DFT results

Ta(HCl)(NH)Cl3 on N-terminated ε-TaN(10-11) by rev-vdW-DF2 (remark: some starts fell apart, so it may be short-lived) => tantalum–nitrogen bond length in the adsorbate 2.04 Å, nitrogen–hydrogen bond length in the adsorbate 1.04 Å